Computed values

monoclinic Hf₂TiSe₄ (C2/m, monoclinic) / r²SCAN / C46: 12.4 GPa
monoclinic V₂NiGe (P2₁/m, monoclinic) / r²SCAN / DOS at EF: 0.57 per eV per atom
tetragonal Na₂CaPaF₈ (I4̄m2, tetragonal) / r²SCAN / magnetic moment per atom: 0.08 μB per atom
K2NpO2Cl4 (C2/m) / r²SCAN+rVV10 shifted to the HSE06 gap / photon energy hν at the 1 per micron onset of direct absorption: 4.36 eV / calculated absorption onset energy minus bandgap: 1.12 eV / photon energy hν at the 10 per micron onset of direct absorption: 4.45 eV / α_direct at λ = 589 nm: 0.00 per μm / photovoltaic efficiency limit of a 0.5 μm film from direct optical transitions: 0.0 %
CsYbSe2 (P63/mmc) / r²SCAN+rVV10 / magnitude of ms(Yb) with SOC: 0.61 Bohr magnetons
MnNb4O12 (P1) / r²SCAN+U / valence-band separation Ev1 − Ev2 within the VBM spin channel: 0.04 eV
orthorhombic CuPd₃O₆ (Cmmm, orthorhombic) / r²SCAN+U / Bader partial charge averaged over Cu sites: 1.26 e / Bader partial charge averaged over Pd sites: 1.33 e / Bader partial charge averaged over O sites: -0.87 e
CuZnNiF6 (P42nm) / r²SCAN+U / valence-band separation Ev1 − Ev2 within the VBM spin channel: 0.00 eV / ΔE to VB top of opposite spin: 0.70 eV
triclinic Ni₂Pd₆Au₃ (P1̄, triclinic) / r²SCAN / ρλ figure of merit along the worst transport axis: 17.1 ×10⁻¹⁶ Ω m² / transport spin polarisation: 52 %
Ca4IrAg (C2/c) / r²SCAN / density of states at the Fermi level with spin-orbit coupling: 0.54 per eV per atom
trigonal BaMnSnF₆ (P3, trigonal) / r²SCAN+U shifted to the HSE06 gap / photon energy hν at the 1 per micron onset of direct absorption: 5.45 eV / calculated absorption onset energy minus bandgap: 0.12 eV / photon energy hν at the 10 per micron onset of direct absorption: 5.88 eV / α_direct at λ = 589 nm: 0.00 per μm / photovoltaic efficiency limit of a 0.5 μm film from direct optical transitions: 0.0 %
rhombohedral Ag₂Mn₃Br₈ (R3̄m, rhombohedral) / r²SCAN+U+rVV10 / maximum sphere-projected spin moment: 4.56 Bohr magnetons
hexagonal barium nonahydridorhenate (P6₃/mmc, hexagonal) / r²SCAN / mean Ba Bader volume: 26.0 Å³ / mean Re Bader volume: 13.5 Å³ / mean H Bader volume: 8.2 Å³
orthorhombic RbMnZrF₇ (Cmcm, orthorhombic) / r²SCAN+U / maximum sphere-projected spin moment: 4.30 Bohr magnetons
tetragonal silver hexafluorotitanate (P4₂/mnm, tetragonal) / r²SCAN / principal EFG component Vzz at the Ag site: -2.24 ×10²¹ V/m² / asymmetry parameter of the electric field gradient at Ag: 0.73 / principal EFG component Vzz at the Ti site: 1.15 ×10²¹ V/m² / asymmetry parameter of the electric field gradient at Ti: 0.24 / Ti quadrupolar coupling magnitude: 6.87 MHz / highest ν_NQR(Ti): 1.46 MHz
tetragonal Ag₅InSn (P4/mmm, tetragonal) / r²SCAN / ε1 at 633 nm: -13 / ε2 at 633 nm: 9.4
orthorhombic Cu₂SiS₃ (Imm2, orthorhombic) / r²SCAN / heat of formation: -0.54 eV/atom
tetragonal NaLiIn₂Te₄ (I4̄, tetragonal) / r²SCAN+rVV10 / Li quadrupolar coupling magnitude: 0.067 MHz / highest ν_NQR(Li): 0.034 MHz / principal EFG component Vzz at the Te site: -37.9 ×10²¹ V/m² / asymmetry parameter of the electric field gradient at Te: 0.69
cubic LaAu₄Sn₁₂ (Im3̄, cubic) / r²SCAN / volume-specific absorption cross-section σ_abs/V of a small sphere in H₂O (400–700 nm): 9.8 μm²/μm³ / volume-specific absorption cross-section σ_abs/V of a small sphere in H₂O (700–1350 nm): 2.3 μm²/μm³
monoclinic hydrazoic acid (Cc, monoclinic) / r²SCAN+rVV10 / hole effective mass along c: 16 m_e / b-axis hole mass mh,b: 17 m_e
monoclinic Na₂UMoO₆ (P2₁/c, monoclinic) / r²SCAN+U / mean Na Bader volume: 8.2 Å³ / mean U Bader volume: 14.2 Å³ / mean Mo Bader volume: 10.6 Å³ / mean O Bader volume: 14.2 Å³
CsPuH2F6 (C2/c) / r²SCAN / dNN(H–F): 1.07 angstrom / dNN(Pu–F): 2.34 angstrom / dNN(Cs–F): 2.89 angstrom
orthorhombic KGdTe₂O₈ (Cmcm, orthorhombic) / r²SCAN shifted to the HSE06 gap / refractive index for 589 nm light polarised parallel to the a-axis: 1.98 / index of refraction for b-polarized light (589 nm): 1.92 / index of refraction along c at a wavelength of 589 nm: 1.93
CuHg2GaTe4 (I-42m) / HSE06+SOC / electron effective mass along the lightest direction: 0.044 m_e / electron effective mass along the heaviest direction: 0.060 m_e / m*_DOS (electrons): 0.042 m_e / conduction band effective density of states Nc at 300 K: 2.2e+17 cm^-3 / hole effective mass mp*: 0.28 m_e / minimum hole effective mass over all directions: 0.24 m_e
orthorhombic La₃Cu₃Zn (Cmcm, orthorhombic) / r²SCAN / volume-specific absorption cross-section σ_abs/V of a small sphere in H₂O (400–700 nm): 24 μm²/μm³ / volume-specific absorption cross-section σ_abs/V of a small sphere in H₂O (700–1350 nm): 3.8 μm²/μm³
Zn(C2NF3)2(AsF6)2 (P21/c) / r²SCAN+rVV10 shifted to the HSE06 gap / refractive index n for 589 nm light polarised at 10° to the c axis: 1.41 / index of refraction for b-polarized light (589 nm): 1.42 / index of refraction at 589 nm along a principal axis tilted 23° from a: 1.50
cubic PrTi₂Al₂₀ (Fd3̄m, cubic) / r²SCAN / ħω_p: 3.04 eV / root-mean-square Fermi velocity: 4.75 ×10⁵ m/s / ρ0λ product: 28.2 ×10⁻¹⁶ Ω m²
orthorhombic K₂ZnSi (Cmcm, orthorhombic) / r²SCAN / calculated min. direct gap: 0.79 eV
rhombohedral Sr₃LuRhO₆ (R3̄c, rhombohedral) / r²SCAN / ab-plane effective electron mass: 7.3 m_e / electron effective mass along the c axis: 4.7 m_e
monoclinic MgCu₃P₂ (C2/m, monoclinic) / r²SCAN / DOS at EF: 0.20 per eV per atom
trigonal Rb₂MgMnH₆ (P3̄m1, trigonal) / r²SCAN shifted to the HSE06 gap / refractive index at 589 nm (E ⊥ c): 1.72 / index of refraction along c at a wavelength of 589 nm: 1.83
K6MnS4 (P63mc) / r²SCAN+rVV10 / effective mass of electrons: 0.52 m_e